the (100) AlI4Na surface (space group I-4) (17.8 Å film) was studied in MS1, where its conduction band minimum below the vacuum level equals 2.2 eV.

Within r2SCAN, the (100) Cd6S5Te surface (space group C2) (6.3 Å film) is found to have a conduction band minimum below the vacuum level of 3.9 eV.

the (001) InNaO6Si2 surface (space group C2/c) (10.3 Å film) was studied in PBEsol, where its conduction band minimum below the vacuum level equals 4.6 eV.

Within HSE06, S substituting for Te in a sheet of Zr3Se4Te2 (10% S) is found to have a conduction band minimum below the vacuum level of 4.9 eV.

The (001) surface of MoInO4 (space group P21/c) (3.6 Å film) was studied in r2SCAN, where its conduction band minimum below the vacuum level equals 4.4 eV.

Within PBEsol, the (110) surface of Al2Se3 (space group Imm2) (10.9 Å film) is found to have a conduction band minimum below the vacuum level of 4.3 eV.

Within HSE12s, the (100) surface of BaVAs2O8 (space group C2/m) (8.2 Å film) (remark: doubtful: this k-mesh is coarse for a metal) is found to have a conduction band minimum below the vacuum level of 5.5 eV.

the (11-20) CsSbSn surface (space group P63mc) (9.0 Å film) was studied in PBEsol, where its conduction band minimum below the vacuum level equals 3.0 eV.